First-principles data

- GeSe2S (#9): HSE06 with spin-orbit coupling calculated band gap E_g 2.2 eV
- Fe2Ga2Ge3 (iron gallium germanide) (#115): r2SCAN meta-GGA energy relative to the most stable decomposition products 66 meV/atom, cohesive energy of the solid 3.81 eV atom⁻¹, Fermi-level density of states 0.32 per eV per atom